{"formula": "CaLa2GeO", "sg": "P4/mmm", "xc": "DFT-PBEsol", "second-order elastic constant C33 [GPa]": 120.9, "second-order elastic constant C44 [GPa]": 40.17, "Drude plasma energy ħω_p averaged over directions [eV]": 4.072, "free-carrier plasma energy in the ab plane [eV]": 4.078, "Drude plasma energy ħω_p along the c axis [eV]": 4.062, "orientation-averaged ρλ product [10⁻¹⁶ Ω m²]": 13.09}
{"formula": "TaNbWMo", "sg": "I4/mmm", "xc": "hybrid DFT (HSE06)", "bulk modulus K [GPa]": 250}